Simulation summary

formula & theory & remark & bond cleavage energy at 0 K [eV] \\
\hline
the gas-phase dissociation Mo(CO)6 → Mo(CO)5 + CO & PBE0-D3(BJ)//ωB97X-D3(BJ) & not checked against measurements & 1.74 \\